DFT-PBEsol predicts that PbCd2Te3 (Cc) (remark: doubtful) has a V/N of 37 Å3/atom.
r2SCAN+SOC gives Ag2Zn4AlSi (P-6m2) a V/N of 16 Å3/atom.
r2SCAN+SOC gives Au3ZnGa2 (P4/mmm) a computed band-gap energy of 0.0 eV.
vdW-DF-cx gives AuCu (Pm-3m) (remark: doubtful) a mean magnitude of the group velocity on the Fermi surface of 11.10 10⁵ m/s.